Computed values

According to DFT (r2SCAN), an added Rh atom in ZrN (space group Fm-3m) (having taken the site of one N, which it pushed off) has a Bader charge of Rh of -1.32 e, a magnetic moment of Rh of 0 μB, a relaxation volume of 24.6 Å³, a shortest Rh-N distance of 1.97 Å and a shortest Rh-Zr distance of 2.40 Å.

At the DFT (r2SCAN) level, an Rh atom inserted into amorphous Ge2As3Se5 (q = +3, average of the lowest-energy sites of the cells) (remark: a learned potential made the glass; the guest binds to a flaw of the glass in some cells) shows a Bader charge of Rh of 0.10 e and a net spin moment of 0.0 μB.

At the DFT (r2SCAN) level, an extra Rh atom in amorphous Ga2O3 (charge +2, mean over cells' lowest sites) (remark: a learned potential made the glass) shows a Bader charge of Rh of 0.96 e and a net spin moment of 1 μB.

According to r2SCAN on r2SCAN+rVV10 geometries, a surface Rh atom (bonded to 9 Rh, and to Al of the adsorbate; level with the adsorbate-free surface's top heavy atom) beside the adsorbed product of the step AlMe3 → AlMe2* + Me* on clean Rh(111) (coverage = 1.01/nm2) (remark: the product may have lower forms) has a Bader charge of Rh (ground state) of -0.50 e and a Bader charge of Rh (with the core hole, counting its charge) of -0.53 e.

According to DFT (r2SCAN), Rh_i diffusion in nickel monosilicide (space group Pnma) (cell setting with b < a < c) has a Bader charge of Rh (in the lowest state) of -1.17 e, a magnetic moment of Rh (in the lowest state) of 0 μB, a relaxation volume (in the lowest state) of 17.8 Å³, a shortest Rh-Si distance (in the lowest state) of 2.31 Å and a shortest Rh-Ni distance (in the lowest state) of 2.60 Å.

At the DFT (r2SCAN) level, an Rh atom inserted into amorphous AlN (q = -1, average of the lowest-energy sites of the cells) (remark: a learned potential made the glass) shows a Bader charge of Rh of -1.19 e and a net spin moment of 0.0 μB.